Simulation summary

Q: What does rev-vdW-DF2 give for SiH₃N(CH₃)₂(ads) → N(CH₃)₂(ads) + SiH₃(ads) on mixed-terminated (Co/Si) CoSi(100) (remark: not checked against measurements)?
A: The reaction energy E_rxn, non-interacting separate adsorbates is -0.02 eV.

Q: What does rev-vdW-DF2 give for the elementary step MoO(C₂H₅)F₃* + * → MoO(C₂H₄)F₃* + H* on Mo(110) (remark: this method puts whole depositions too far uphill)?
A: The reaction energy E_rxn, non-interacting separate adsorbates is -0.69 eV.

Task: estimate the rev-vdW-DF2 result for scission of surface-bound Al(CH₃)I₂ into surface-bound AlI₂ and CH₃ on the Al termination of θ-CuAl₂(001) (remark: this method puts whole depositions too far uphill).
Answer: reaction energy E_rxn, non-interacting separate adsorbates 0.13 eV

Task: estimate the r²SCAN+rVV10 result for the reaction NH2* + APTES → C9H22NO3Si* + NH3 (APTES = (3-aminopropyl)triethoxysilane) on amorphous Si3N4 with 4.3 NH2 and 4.3 NH per nm² (1.16 nm² cell) (remark: not checked against measurements; its edge-sharing tetrahedra may be unusually reactive; one patch of a glass that a learned potential made; the slab has a lower form).
Answer: E(adsorbed products) − E(separated reactants) -1.28 eV, energy of the separated products relative to the separated reactants -0.78 eV and product desorption energy 0.50 eV

Q: What does r²SCAN+rVV10 give for the reaction Ga (adatom) + Si (top layer) → Ga (top layer) + Si (adatom) (an adatom's exchange into the top layer) on bare Si(001)-2×1 surface (surface cell area 2.36 nm²) (remark: not checked against measurements; a bare dimer is flat rather than buckled in some state)?
A: The energy change of the reaction is 0.57 eV and the ΔE to the best-site product found is 0.05 eV.

Task: estimate the rev-vdW-DF2//r²SCAN+rVV10 result for the reaction aniline → C6H7N(H)* (in which the surface's O-H bond parts, with what it took from the surface in brackets) on amorphous WO₃ slab with a surface OH density of 4.1 per nm², modeling the native oxide on tungsten (1.46 nm² surface unit cell) (remark: not checked against measurements; one patch of a glass that a learned potential made).
Answer: E(adsorbed products) − E(separated reactants) -1.26 eV

Task: estimate the RPBE//rev-vdW-DF2 result for CH₃_ad → CH₂_ad + H_ad on Al-terminated γ-TiAl (110) (remark: not checked against measurements).
Answer: reaction energy E_rxn, non-interacting separate adsorbates -0.19 eV

Q: What does rev-vdW-DF2//r²SCAN+rVV10 give for the reaction O-H* + benzaldehyde → O-(benzaldehyde·H)* on amorphous SiO₂ with 4.1 OH per 100 Å² of surface (1.45 nm² surface unit cell) (remark: not checked against measurements; one patch of a glass that a learned potential made; the slab has a lower form)?
A: The ΔE, separated reactants → adsorbed products, annealed surface is -0.83 eV.

Q: What does r²SCAN on r²SCAN+rVV10 geometries give for the reaction Si-F + H2 → Si-H + HF of one molecule with one Si-F bond in fluorosilicate glass (SiOF) with 7% F (modelled as Si36F8O68) (at one 1.58 Å bond picked for a low product, with the attacked Si bonded to 1 F and 3 O, and the leaving F to 1 Si) (remark: the same calculation in r2SCAN+rVV10 missed its lab check on reaction energies; the glass is a bond-switching model)?
A: The E_products − E_reactants (free molecule and empty glass as reactants, byproduct removed to the gas phase) is 1.38 eV.

Q: What does optB88-vdW//r²SCAN+rVV10 give for the reaction NH2* + BuSH → SBu* + NH3 (BuSH = butanethiol) on NH₂/NH₃-terminated AlN(0001), with NH₂ on 3/4 and NH₃ on 1/4 of the topmost Al atoms (1.00 nm² surface unit cell) (remark: not checked against measurements; the polar slab has an unscreened field)?
A: The E(adsorbed products) − E(separated reactants) is -0.14 eV, the energy of the separated products relative to the separated reactants is 0.18 eV and the product desorption energy is 0.32 eV.

Q: What does rev-vdW-DF2 give for Al/Rh-terminated RhAl(110): Al(Me-amd)(C₂H₅)* -> Al(C₂H₅)* + Me-amd* (Me-amd: N,N'-dimethylacetamidinate) (remark: this method puts whole depositions too far uphill)?
A: The reaction energy E_rxn, non-interacting separate adsorbates is 0.18 eV.

Q: What does PBE0-D3(BJ) on r²SCAN+rVV10 geometries give for the reaction B-O + H2O → B-OH + H-O of one molecule with one B-O bond in borosilicate glass with four B to 15 Si (modelled as Si30B8O72) (at one 1.37 Å bond picked as typical, with the attacked B bonded to 3 O, and the leaving O to 1 B and 1 Si at an angle of 130° to the bond) (remark: the same calculation in r2SCAN+rVV10 missed its lab check on reaction energies; the glass is a bond-switching model)?
A: The reaction energy ΔE referenced to the isolated molecule and the bare glass, negative if favorable is -0.28 eV.

Task: estimate the rev-vdW-DF2 on r²SCAN+rVV10 geometries result for the reaction Si-H + CH3OH → Si-OCH3 + H2 of one molecule with one Si-H bond in non-crystalline SiCN hydrogenated to 39 at.% H (cell formula Si₃₆N₂₂C₂₈H₅₄) (r(Si–H) = 1.49 Å, one bond selected for low ETS, attacked Si CN = 1 (H) + 2 (N) + 1 (C), leaving H CN = 1 (Si)) (remark: the same calculation in r2SCAN+rVV10 missed its lab check on reaction energies; the glass is a bond-switching model).
Answer: E_products − E_reactants (free molecule and empty glass as reactants, byproduct removed to the gas phase) -1.06 eV

Q: What does r²SCAN+rVV10 give for the reaction O-H* + HfCl4 → O-HfCl3* + HCl at a full inhibitor layer of HCOOH (bound by HCOOH + OH* → CHO2* + H2O; 6.7 per nm²), less one molecule per cell, on amorphous HfO2 with 6.7 OH per nm² (1.19 nm² cell) (remark: not checked against measurements; one patch of a glass that a learned potential made; other bonds change too)?
A: The energy of the separated products relative to the separated reactants is -0.06 eV.

Task: estimate the r²SCAN+rVV10//rev-vdW-DF2 result for the reaction CH₃N(a) → CH₂N(a) + H(a) on PtSi(011), Si termination, b < a < c axis convention (remark: not checked against measurements; the surface itself rearranges).
Answer: reaction energy E_rxn, non-interacting separate adsorbates -0.50 eV

Q: What does RPBE//rev-vdW-DF2 give for the dissociation of SiH₃N(C(CH₃)(NCH₃))(CH₃)* into Me-amd* and SiH₃* on Ru/Si-terminated RuSi(110) (CsCl structure) (Me-amd: N,N'-dimethylacetamidinate) (remark: not checked against measurements)?
A: The reaction energy E_rxn, non-interacting separate adsorbates is -0.11 eV.

Q: What does rev-vdW-DF2 give for the reaction Ta(Cp)* → Ta* + (Cp)* on Al-terminated Al3Ta(110) (remark: this method puts whole depositions too far uphill)?
A: The reaction energy E_rxn, non-interacting separate adsorbates is 2.09 eV.

Q: What does RPBE//rev-vdW-DF2 give for CH₃CH(CH₃)NC(CH₃)NC(CH₂)CH₂* + O* → CH₃CH(CH₂)NC(CH₃)NC(CH₂)CH₂* + OH* on Cu(111) (remark: not checked against measurements)?
A: The reaction energy E_rxn, non-interacting separate adsorbates is 0.30 eV.

Q: What does RPBE//rev-vdW-DF2 give for AlH₂(N(CH₃)₃)* → AlH(N(CH₃)₃)* + H* on Al/Sc-terminated Al₃Sc(111) (remark: this method puts whole depositions too far uphill)?
A: The reaction energy E_rxn, non-interacting separate adsorbates is 0.03 eV.

Q: What does r²SCAN+rVV10 give for the reaction Si-O + H2O → Si-OH + H-O of one molecule with one Si-O bond in Y₂Si₂O₇ (amorphous) (minimum from a search over such bonds) (remark: this method missed its lab check on reaction energies; a learned potential made the glass; the search is unsure in glasses with a metal)?
A: The reaction energy ΔE referenced to the isolated molecule and the bare glass, negative if favorable is -1.07 eV.

Task: estimate the RPBE//rev-vdW-DF2 result for the reaction CH2C(C)NH2* → CH2CC* + NH2* on Mo/N-terminated β-Mo2N(001) (remark: not checked against measurements; the program warned about an electronic state).
Answer: reaction energy E_rxn, non-interacting separate adsorbates -0.38 eV

Q: What does r²SCAN on r²SCAN+rVV10 geometries give for the reaction Si-O + NH3 → Si-NH2 + H-O of one molecule with one Si-O bond in hydrogen-free a-SiOC containing 9 at.% carbon (Si₄₂C₁₀O₆₄ cell) (single site chosen for a low-energy TS and product: bond length 1.68 Å, Si under attack bound to 3 O and 1 C, departing O bound to 2 Si with a bond angle of 125°) (remark: the same calculation in r2SCAN+rVV10 missed its lab check on reaction energies; the glass is a bond-switching model)?
A: The reaction energy ΔE referenced to the isolated molecule and the bare glass, negative if favorable is -0.90 eV.

Q: What does r²SCAN+rVV10//rev-vdW-DF2 give for the loss of one F atom from adsorbed SiF₂CH₃ to the Ni/Si-terminated NiSi(111) surface, leaving SiFCH₃* and F* (remark: not checked against measurements)?
A: The reaction energy E_rxn, non-interacting separate adsorbates is -0.39 eV.

Q: What does r²SCAN+rVV10 give for the etch step (*Si)SiF3 + HCl(g) → *SiH + SiClF3(g) (HCl breaking the last Si-Si back bond; once the site has reacted with 2 HF) on (111) surface of silicon with one H atop every top-layer Si atom (surface unit cell of 1.15 nm²) (remark: not checked against measurements; other bonds change too; the product probably lies well above its usual form)?
A: The net reaction energy including product desorption, relative to the separated reactants is -0.37 eV.